Computed values

Crystal & Space group & Case & Functional & Remark & Result \\
\hline
Ti-Zn compound Ti$_{4}$Zn & I4/mmm & neutral antisite Ti on the Zn sublattice (TiZn), Ti-rich environment, 25 atoms per supercell & AM05 & doubtful: it includes the strain energy of another functional's geometry & formation energy 0.57 eV \\
CaAgCuSi2 & - & (100) film, about 8 Å thick & GGA-PBEsol & - & work function 4.03 eV \\
CaZnSbH & R$\bar{3}$m & (11$\bar{2}$0)-oriented surface, film 8.6 angstroms in thickness & TM & doubtful: it includes the strain energy of another functional's geometry & surface energy 0.59 J/m² \\
Zr-Nb-Zn compound ZrNbZn$_{6}$ & P4/mmm & neutral Zr vacancy (VZr), 32-atom cell, μ$_{i}$ = μ$_{i}$(pure element) & GGA-PBEsol & - & formation energy 2.95 eV \\
VMoB$_{2}$ (vanadium molybdenum boride) & Pmc2$_{1}$ & - & DFT-LDA & - & theoretical band gap 0.00 eV \\
NbVO$_{5}$ (niobium vanadium oxide) & P4/nmm & - & GGA-PBEsol & doubtful & mean electron effective mass 0.93 electron masses \\
MgTl$_{2}$Cl$_{4}$ (magnesium thallium chloride) & C2/m & (010)-oriented surface, film 9.5 angstroms in thickness & GGA-PBEsol & - & ionization potential 6.49 eV \\
Ti$_{2}$InN (titanium indium nitride) & P6$_{3}$/mmc & Gd-for-In substitution (GdIn), 1-in-8 replacement & HSE & doubtful & substitution energy 1.10 eV \\
Ti-Cr-Ir-Zn compound TiCrIrZn & F$\bar{4}$3m & - & MACE-MPA-0 (machine-learned potential) & without LO-TO splitting & highest zone-center phonon frequency 240 cm⁻¹ \\
VCo$_{2}$NiSi$_{5}$ (vanadium cobalt nickel silicide) & P3m1 & - & r²SCAN & - & lattice constant a 3.766 Å; lattice constant c 9.404 Å; density 5.290 g/cm³; mean distance to the nearest neighbour 2.300 Å; shortest distance between two atoms 2.287 Å \\
La2Ni2SbP & P-6m2 & neutral Sb-on-P antisite, 24-atom cell & PBEsol+DMFT & - & largest lasting moment of a d shell in the paramagnet 0.061 μB; largest instantaneous moment of a d shell 1.003 μB \\
YScN$_{2}$ (yttrium scandium nitride) & R3m & neutral interstitial N (N$_\text{i}$), supercell of 48 atoms & r²SCAN+D3(BJ) & doubtful: the result may have an error that comes from the set-up or the analysis & largest spin moment on one atom 0.163 μB \\
Nb-Mo-Co compound Nb$_{5}$Mo$_{4}$Co & P4/mmm & (110)-oriented surface, film 4.5 angstroms in thickness & GGA-PBEsol & - & work function 4.49 eV \\
Zr$_{2}$TiGeO$_{8}$ & P2 & Sb-for-Ge substitution (SbGe), 1-in-4 replacement & DD-r²SCANH & - & theoretical widest gap near the Fermi level 3.695 eV; theoretical gap between filled and empty levels 1.559 eV; net spin moment of the cell 1 μB; largest spin moment on one atom 0.162 μB \\
In3AlP2As2 & C2 & neutral Cu interstitial, 32-atom cell & r²SCAN & - & largest shift of a host atom 0.120 Å \\
Ga5N2P2As & Imm2 & (100) surface, 7.3 Å film & r²SCAN & - & electron affinity 4.11 eV \\